| Compound | System | Functional | Remark | Core-electron binding-energy shift, N 1s, relative to N bonded to 2 C and Zr in ZrCp(NMe2)3 gas, averaged over 3 such sites [eV] |
|---|---|---|---|---|
| amorphous SiO2 surface with OH at an areal density of 4.1 nm⁻² | N atom (in C11H24N3Zr; bonded to 2 C and Zr; N-C 1.44 to 1.45 Å, N-Zr 2.04 Å) of reacted ZrCp(NMe2)3 (turned into C11H24N3Zr (with H from the slab, on O)), at a coverage of 0.69/nm² | PBEsol ΔSCF on r²SCAN+rVV10 geometries | not checked against measurements; one small patch, and a learned potential made the glass; the surface is metastable, as it has a lower form; other products may be lower | 0.17 |